Simulation summary

Task: estimate the HISS result for a regular Al-O bond near the interface of Al2O3 on Al0.25Ga0.75N(0001) (1.6 Å into the amorphous Al2O3 from interface 1, the Ga face, (0001), of Al0.25Ga0.75N against Al2O3, total charge 0, reaction: among the atoms of Al-O + HF, a step that breaks O-Al, Al-F, O-H and Al-F and forms O-H, O-Al, Al-F and Al-F) (remark: one path at one site in one model; a more direct path may be much lower; not checked against measurements).
Answer: energy of the transition state relative to the neutral site alone and HF in the gas 1.48 eV

Q: What does DFT-r2SCAN give for a regular Si-N bond near the interface of Si2N2O on Si(001) (2.2 Å into the amorphous Si2N2O from interface 1, total charge 0, reaction: Si-N + HF → Si-F + H-N) (remark: one path at one site in one model; the bonds that change differ from those named; may include a change elsewhere in the stack; more than one step, with one saddle converged; not checked against measurements)?
A: The energy of the transition state relative to the neutral site alone and HF in the gas is 1.31 eV.

Task: estimate the HISS result for O vacancy close to the Si(001)/Si4O5N2 interface (0.3 Å into the amorphous Si4O5N2 from interface 1, total charge 0, reaction: Si-Si + HF → Si-F + H-Si) (remark: one path at one site in one model; not checked against measurements).
Answer: energy of the transition state relative to the neutral site alone and HF in the gas 1.43 eV and energy of the final state relative to the neutral site alone and HF in the gas -1.66 eV

Task: estimate the RPBE result for regular Hf-O bond near the a-HfO2/a-InGa3Zn2O8 interface (1.6 Å into the amorphous HfO2 from interface 2, total charge 0, reaction: Hf-O + HF → Hf-F + H-O) (remark: one path at one site in one model; a doubtful saddle; no saddle lies above both ends; more than one step, with one saddle converged; not checked against measurements).
Answer: energy of the transition state relative to the neutral site alone and HF in the gas 1.50 eV